Computed values

LaMgAu₄Sn₂ (R3̄m); r2SCAN (remark: metallic, and in good metals electrons carry most of the heat); B/G ratio: 6.94; speed of sound (longitudinal): 2.89 km s⁻¹; transverse sound velocity: 1.00 km s⁻¹; Debye sound velocity vD: 1.14 km s⁻¹; characteristic Debye temperature Θ: 122 K; κL,min: 0.35 W/m·K
CaPtAl9 (P63/mmc); r2SCAN; Vzz(Ca): -0.95 ×10²¹ V/m²; EFG asymmetry parameter η at the Ca site: 0.00; Ca quadrupolar coupling constant CQ (absolute value): 0.940 MHz; frequency of the uppermost Ca NQR line: 0.201 MHz